Calculated properties

According to rev-vdW-DF2//r2SCAN+rVV10, the etch step *Pt + *F → PtF(g) (the Pt is an adatom, and takes F from the terrace) on Pt(111) bearing 0.9 terrace F per nm² (1.07 nm² cell) (remark: not checked against measurements; another form of the site takes a further ligand with no barrier; its electronic state is in doubt) has a surface reaction energy before product desorption of -0.97 eV.
According to optB88-vdW//rev-vdW-DF2, the decomposition of SiH2Cl2* to SiHCl2* + H* on the Co/Si termination of CoSi(100) in the presence of preadsorbed cobalt (20.5 atoms/nm²) (1.17 nm² cell) (remark: not checked against measurements; it may split as it lands; an adsorbed state may be short-lived) has a ΔE of reaction with adsorbates at infinite separation of -1.95 eV.
At the r2SCAN+rVV10//rev-vdW-DF2 level, the reaction CH3CH* + O* → CH2CH* + OH* on Ru(10-11) (remark: not checked against measurements) shows a ΔE of reaction with adsorbates at infinite separation of 0.26 eV.
At the r2SCAN+rVV10 level, the reaction Zr(NMe2)4 → Zr(NMe2)3* + NMe2* (Zr(NMe2)4 = tetrakis(dimethylamido)zirconium) at a full inhibitor layer of butanethiol (bound by BuSH → C4H9S* + ½ H2; 6.1 per nm²), less one molecule per cell, on bare copper(111) (1.48 nm² cell) (remark: not checked against measurements; a product has no bond to the surface, and might desorb; a surface atom is drawn up, over an unknown barrier) shows a final-state energy with products adsorbed, relative to reactants at infinite separation of 2.02 eV.